{"compound": "Sr2FeRuO6", "space_group": "C2/m", "method": "PBE+U", "calculated band-gap energy [eV]": 0.53}
{"compound": "K2TcO3", "space_group": "C2/m, monoclinic", "method": "r²SCAN", "net magnetic moment μ [μB per atom]": 0.00}